We ran scalar-relativistic LDA on the K + Lu system (two neutral atoms in free space) (pair energy minus the sum of the isolated-atom energies, lowest state found) (remark: not checked against measurements) and found that its interaction energy ΔE_int at 0.7 Å is 568.0 eV, its interaction energy ΔE_int at 0.8 Å is 344.6 eV, its interaction energy ΔE_int at 0.9 Å is 213.6 eV, its interaction energy ΔE_int at 1 Å is 137.4 eV, its interaction energy ΔE_int at 1.1 Å is 89.94 eV and its interaction energy ΔE_int at 1.2 Å is 60.31 eV.